First-principles data

crystal  system  functional  remark  slab deformation energy [eV]  energy cost of distorting the adsorbate from its free geometry to its adsorbed geometry [eV]  interaction energy of the deformed adsorbate and surface [eV]  nonlocal vdW term of the adsorption energy [eV]  ΔZPE_ads [eV]  top harmonic vibrational wavenumber of the adsorbate [cm^-1]
NF3(ads) on bare β-phase Si3N4(0001)  associative (non-dissociative) adsorption at 0.67 nm⁻²  r2SCAN+rVV10  the surface is metastable, as it has a lower form; at best metastable, as a reacted form is lower in r2SCAN+rVV10  0.07  0.08  -0.81  -0.20  0.06  1092